Computed values

YTi2Rh2 intermetallic (I4/mmm), neutral point defect V_Y, 25-atom host supercell by r²SCAN -> density of states within about 0.4 eV of the Fermi energy 0.840 states/eV per atom
orthorhombic La2CoO4 by r²SCAN -> density of states within about 0.4 eV of the Fermi energy 0.139 states/eV per atom, spin polarization P close to the Fermi level -52.04 %, maximum site-projected spin moment 2.266 Bohr magnetons; vs expt.: ordered moment 2.9 μB (for Co)